Simulation summary

According to r²SCAN, orthorhombic Y2TiO5 has an rms displacement of O along the a axis at 298 K of 0.080 Å, a u_rms(O) along b at 298 K of 0.074 Å and a root-mean-square displacement of oxygen along the c axis at 298 K of 0.081 Å.
According to r²SCAN, Ta2GaC MAX phase has a root-mean-square displacement of tantalum along the c axis at 298 K of 0.052 Å, a Ta RMS displacement ⊥ c at 298 K of 0.052 Å, a root-mean-square displacement of gallium along the c axis at 298 K of 0.056 Å, a Ga RMS displacement ⊥ c at 298 K of 0.095 Å, a root-mean-square displacement of carbon along the c axis at 298 K of 0.065 Å and a C RMS displacement ⊥ c at 298 K of 0.059 Å.
At the r²SCAN level, Sr2Ga2S5 (Pbca) shows an rms displacement of S along the a axis at 298 K of 0.100 Å, a u_rms(S) along b at 298 K of 0.104 Å and a root-mean-square displacement of sulfur along the c axis at 298 K of 0.104 Å.
At the r2SCAN+U level, Bi2NiAlO6 (R3) shows a root-mean-square displacement of bismuth along the c axis at 298 K of 0.072 Å, a Bi RMS displacement ⊥ c at 298 K of 0.071 Å, a root-mean-square displacement of nickel along the c axis at 298 K of 0.070 Å, a Ni RMS displacement ⊥ c at 298 K of 0.066 Å, a root-mean-square displacement of aluminum along the c axis at 298 K of 0.071 Å and an Al RMS displacement ⊥ c at 298 K of 0.064 Å.
According to r2SCAN+U, BaYFeO4 (Pnma) has an rms displacement of Fe along the a axis at 298 K of 0.062 Å, a u_rms(Fe) along b at 298 K of 0.065 Å, a root-mean-square displacement of iron along the c axis at 298 K of 0.063 Å, an rms displacement of O along the a axis at 298 K of 0.083 Å, a u_rms(O) along b at 298 K of 0.081 Å and a root-mean-square displacement of oxygen along the c axis at 298 K of 0.082 Å.
At the r²SCAN level, MgTiSiO5 (Cc) shows an rms displacement of Si along the a axis at 298 K of 0.062 Å, a u_rms(Si) along b at 298 K of 0.058 Å, a root-mean-square displacement of silicon along the c axis at 298 K of 0.068 Å, an rms displacement of O along the a axis at 298 K of 0.083 Å, a u_rms(O) along b at 298 K of 0.078 Å and a root-mean-square displacement of oxygen along the c axis at 298 K of 0.087 Å.
At the r²SCAN level, dravite (NaMg3Al6Si6O18(BO3)3(OH)4) shows a root-mean-square displacement of oxygen along the c axis at 298 K of 0.075 Å and an O RMS displacement ⊥ c at 298 K of 0.075 Å.
At the r2SCAN+U level, Ba2LaWO6 (C2/m) shows an rms displacement of W along the a axis at 298 K of 0.081 Å, a u_rms(W) along b at 298 K of 0.063 Å, a root-mean-square displacement of tungsten along the c axis at 298 K of 0.069 Å, an rms displacement of O along the a axis at 298 K of 0.124 Å, a u_rms(O) along b at 298 K of 0.127 Å and a root-mean-square displacement of oxygen along the c axis at 298 K of 0.112 Å.
According to r²SCAN, stillwellite-type SrBPO5 has a root-mean-square displacement of strontium along the c axis at 298 K of 0.087 Å, a Sr RMS displacement ⊥ c at 298 K of 0.085 Å, a root-mean-square displacement of boron along the c axis at 298 K of 0.070 Å, a B RMS displacement ⊥ c at 298 K of 0.081 Å, a root-mean-square displacement of phosphorus along the c axis at 298 K of 0.067 Å and a P RMS displacement ⊥ c at 298 K of 0.068 Å.
At the r2SCAN+U level, α-Ni2P2O7 (P21/c) shows an rms displacement of Ni along the a axis at 298 K of 0.068 Å, a u_rms(Ni) along b at 298 K of 0.067 Å, a root-mean-square displacement of nickel along the c axis at 298 K of 0.076 Å, an rms displacement of P along the a axis at 298 K of 0.059 Å, a u_rms(P) along b at 298 K of 0.062 Å and a root-mean-square displacement of phosphorus along the c axis at 298 K of 0.062 Å.
According to r²SCAN, Tm6UO12 (R-3) has a root-mean-square displacement of thulium along the c axis at 298 K of 0.063 Å, a Tm RMS displacement ⊥ c at 298 K of 0.066 Å, a root-mean-square displacement of uranium along the c axis at 298 K of 0.054 Å, a U RMS displacement ⊥ c at 298 K of 0.052 Å, a root-mean-square displacement of oxygen along the c axis at 298 K of 0.077 Å and an O RMS displacement ⊥ c at 298 K of 0.083 Å.
According to r²SCAN, TlZr2(PO4)3 (R-3c) has a root-mean-square displacement of thallium along the c axis at 298 K of 0.108 Å, a Tl RMS displacement ⊥ c at 298 K of 0.236 Å, a root-mean-square displacement of zirconium along the c axis at 298 K of 0.061 Å, a Zr RMS displacement ⊥ c at 298 K of 0.069 Å, a root-mean-square displacement of phosphorus along the c axis at 298 K of 0.072 Å and a P RMS displacement ⊥ c at 298 K of 0.074 Å.
According to r²SCAN, LaAlGe (I41md) has a root-mean-square displacement of lanthanum along the c axis at 298 K of 0.076 Å, a La RMS displacement ⊥ c at 298 K of 0.074 Å, a root-mean-square displacement of aluminum along the c axis at 298 K of 0.076 Å, an Al RMS displacement ⊥ c at 298 K of 0.103 Å, a root-mean-square displacement of germanium along the c axis at 298 K of 0.073 Å and a Ge RMS displacement ⊥ c at 298 K of 0.092 Å.
According to r²SCAN, Na2Cu3Ge4O12 (P-1) has an rms displacement of Na along the a axis at 298 K of 0.114 Å, a u_rms(Na) along b at 298 K of 0.111 Å, a root-mean-square displacement of sodium along the c axis at 298 K of 0.132 Å, an rms displacement of Cu along the a axis at 298 K of 0.088 Å, a u_rms(Cu) along b at 298 K of 0.101 Å and a root-mean-square displacement of copper along the c axis at 298 K of 0.083 Å.
According to r2SCAN+U, GdTi2O5 (Pbam) has an rms displacement of Gd along the a axis at 298 K of 0.075 Å, a u_rms(Gd) along b at 298 K of 0.063 Å, a root-mean-square displacement of gadolinium along the c axis at 298 K of 0.071 Å, an rms displacement of Ti along the a axis at 298 K of 0.065 Å, a u_rms(Ti) along b at 298 K of 0.063 Å and a root-mean-square displacement of titanium along the c axis at 298 K of 0.062 Å.
At the r²SCAN level, CrFeP (Pnma) shows an rms displacement of Cr along the a axis at 298 K of 0.062 Å, a u_rms(Cr) along b at 298 K of 0.062 Å, a root-mean-square displacement of chromium along the c axis at 298 K of 0.058 Å, an rms displacement of Fe along the a axis at 298 K of 0.052 Å, a u_rms(Fe) along b at 298 K of 0.051 Å and a root-mean-square displacement of iron along the c axis at 298 K of 0.051 Å.
According to r²SCAN, AgGa(SeO4)2 (C2/m) has an rms displacement of Ag along the a axis at 298 K of 0.157 Å, a u_rms(Ag) along b at 298 K of 0.198 Å, a root-mean-square displacement of silver along the c axis at 298 K of 0.106 Å, an rms displacement of Ga along the a axis at 298 K of 0.099 Å, a u_rms(Ga) along b at 298 K of 0.081 Å and a root-mean-square displacement of gallium along the c axis at 298 K of 0.093 Å.
At the r²SCAN level, Ag6IrF12 (R-3) shows a root-mean-square displacement of silver along the c axis at 298 K of 0.140 Å, an Ag RMS displacement ⊥ c at 298 K of 0.142 Å, a root-mean-square displacement of iridium along the c axis at 298 K of 0.114 Å, an Ir RMS displacement ⊥ c at 298 K of 0.116 Å, a root-mean-square displacement of fluorine along the c axis at 298 K of 0.170 Å and a F RMS displacement ⊥ c at 298 K of 0.171 Å.
At the r²SCAN level, CaYAgSe3 (P21/m) shows an rms displacement of Ag along the a axis at 298 K of 0.159 Å, a u_rms(Ag) along b at 298 K of 0.125 Å, a root-mean-square displacement of silver along the c axis at 298 K of 0.125 Å, an rms displacement of Ca along the a axis at 298 K of 0.113 Å, a u_rms(Ca) along b at 298 K of 0.106 Å and a root-mean-square displacement of calcium along the c axis at 298 K of 0.145 Å.
At the r²SCAN level, Dy2TiO5 (Pnma) shows an rms displacement of O along the a axis at 298 K of 0.079 Å, a u_rms(O) along b at 298 K of 0.072 Å and a root-mean-square displacement of oxygen along the c axis at 298 K of 0.080 Å.
At the r2SCAN+rVV10 level, Sr2CaSe3 (Immm) shows an rms displacement of Sr along the a axis at 298 K of 0.093 Å, a u_rms(Sr) along b at 298 K of 0.092 Å, a root-mean-square displacement of strontium along the c axis at 298 K of 0.095 Å, an rms displacement of Ca along the a axis at 298 K of 0.098 Å, a u_rms(Ca) along b at 298 K of 0.108 Å and a root-mean-square displacement of calcium along the c axis at 298 K of 0.097 Å.
According to r2SCAN+rVV10, PbBi2Po2S2 (R-3m) has a root-mean-square displacement of sulfur along the c axis at 298 K of 0.111 Å and a S RMS displacement ⊥ c at 298 K of 0.114 Å.
According to r²SCAN, LaCuAl3 (I4mm) has a root-mean-square displacement of lanthanum along the c axis at 298 K of 0.081 Å, a La RMS displacement ⊥ c at 298 K of 0.070 Å, a root-mean-square displacement of copper along the c axis at 298 K of 0.085 Å, a Cu RMS displacement ⊥ c at 298 K of 0.088 Å, a root-mean-square displacement of aluminum along the c axis at 298 K of 0.086 Å and an Al RMS displacement ⊥ c at 298 K of 0.087 Å.
According to r²SCAN, BaHfSi3O9 (P-6c2) has a root-mean-square displacement of oxygen along the c axis at 298 K of 0.102 Å and an O RMS displacement ⊥ c at 298 K of 0.089 Å.